DFT results

r2SCAN meta-GGA gives the (110) surface of Rh3CoGa4 in P4/mmm (8.4 Å film) a specific surface energy of 1.46 J/m2.
r2SCAN meta-GGA gives the (100) surface of La2PdO2 in I4/mmm (9.9 Å film) a specific surface energy of 0.89 J/m2.
PET-OMAD-S (machine-learned potential) gives SrAl2Te4(100) in No. 97 (8.2 Å thick film) a specific surface energy of 0.18 J/m2.
HSEsol predicts that hcp aluminium(10-11) in No. 194 (6.5 Å thick film) (remark: doubtful: it includes the strain energy of another functional's geometry) has a specific surface energy of 0.94 J/m2. In experiments on Al (Fm-3m), the mean surface energy is 1.08 J/m² (at the melting point).
GGA-PBEsol gives Zr2Sn(10-10) in No. 194 (8.7 Å thick film) a specific surface energy of 1.83 J/m2.
r2SCAN meta-GGA gives the (100) face of SrZnO2 (strontium zincate) in No. 62 (14.5 Å thick film) (remark: doubtful: the cells may differ in a second way, such as a distortion that only some of them made, so their differences needn't come from the stated change) a specific surface energy of 1.28 J/m2.
LAK gives orthorhombic zinc germanium dinitride(010) (12.8 Å thick film) (remark: doubtful: it includes the strain energy of another functional's geometry) a specific surface energy of 1.86 J/m2.
HISS+SOC predicts that the (11-20) surface of ZnGa4As4S in R3m (4.0 Å film) (remark: doubtful: it includes the strain energy of another functional's geometry) has a specific surface energy of 0.55 J/m2.
r2SCAN meta-GGA gives the (001) surface of LaAu in Pnma (11.8 Å film) a specific surface energy of 1.05 J/m2.
r2SCAN meta-GGA predicts that Pt4Pd3(100) in No. 71 (4.1 Å thick film) has a specific surface energy of 2.08 J/m2.
r2SCAN meta-GGA gives the (110) surface of La8Ag2Al in C2/m (9.8 Å film) a specific surface energy of 0.89 J/m2.
HISS predicts that the (001) surface of K2TlCl3 in Immm (6.7 Å film) (remark: doubtful: it includes the strain energy of another functional's geometry) has a specific surface energy of 0.28 J/m2.
HSE12s gives CaHfN2(11-20) in No. 166 (11.4 Å thick film) (remark: doubtful: it includes the strain energy of another functional's geometry) a specific surface energy of 2.34 J/m2.
DFT-LDA predicts that B5As3Sb2(100) in No. 5 (7.8 Å thick film) (remark: doubtful: it includes the strain energy of another functional's geometry) has a specific surface energy of 1.77 J/m2.
HSEsol predicts that Pd5Au4Ag2(010) in No. 2 (4.8 Å thick film) (remark: doubtful: it includes the strain energy of another functional's geometry) has a specific surface energy of 1.55 J/m2.
mBEEF gives InAlPSb(11-20) in No. 156 (4.2 Å thick film) (remark: doubtful: it includes the strain energy of another functional's geometry) a specific surface energy of 0.38 J/m2.
SevenNet-l3i5+D3(BJ) (machine-learned potential) gives YGe2NbO6(010) in No. 38 (9.3 Å thick film) a specific surface energy of 0.77 J/m2.
WC predicts that the (001) surface of NaCdAs in Pnma (8.0 Å film) has a specific surface energy of 0.59 J/m2.
SevenNet-l3i5 (machine-learned potential) predicts that Y2Au2Bi(100) in No. 127 (11.8 Å thick film) has a specific surface energy of 0.75 J/m2.
r²SCAN+rVV10 predicts that Sc2Ni3Si(10-10) in No. 194 (12.8 Å thick film) has a specific surface energy of 2.23 J/m2.
r2SCAN meta-GGA predicts that Na2CdTiO4(100) in No. 82 (12.7 Å thick film) has a specific surface energy of 0.93 J/m2.
MACE-MPA-0 (machine-learned potential) gives Ti5Co7(10-10) in No. 164 (4.1 Å thick film) a specific surface energy of 2.26 J/m2.
r2SCAN meta-GGA predicts that the (100) surface of TaW5Mo in Fmm2 (7.9 Å film) has a specific surface energy of 4.01 J/m2.
r2SCAN meta-GGA gives the (010) surface of Ba6O5F in C2/m (5.8 Å film) a specific surface energy of 1.14 J/m2.
HSE06 hybrid DFT predicts that Ca2CdSbBi(100) in No. 36 (7.0 Å thick film) (remark: doubtful: it includes the strain energy of another functional's geometry) has a specific surface energy of 0.76 J/m2.
r²SCAN+SOC predicts that the (11-20) surface of RhPt3 in R-3m (8.2 Å film) (remark: doubtful: it includes the strain energy of another functional's geometry) has a specific surface energy of 2.21 J/m2.
r2SCAN meta-GGA gives the (100) surface of Fe3Al2 in Fdd2 (8.6 Å film) (remark: doubtful: it includes the strain energy of another functional's geometry) a specific surface energy of 1.76 J/m2.
HSE06 hybrid DFT gives the (311) face of Ir (iridium) (13.9 Å thick film) (remark: doubtful: it includes the strain energy of another functional's geometry) a specific surface energy of 3.29 J/m2.
GGA-PBEsol gives the (110) surface of CaLaNiCu in Amm2 (5.7 Å film) a specific surface energy of 0.70 J/m2.
PET-MAD-S 1.6 (machine-learned potential) predicts that BaMgAg2In(100) in No. 119 (9.0 Å thick film) has a specific surface energy of 0.73 J/m2.
N12 predicts that CaHgI2(11-20) in No. 166 (15.4 Å thick film) (remark: doubtful: it includes the strain energy of another functional's geometry) has a specific surface energy of 0.12 J/m2.
r2SCAN meta-GGA gives MgHfIr2(110) in No. 225 (8.9 Å thick film) a specific surface energy of 2.26 J/m2.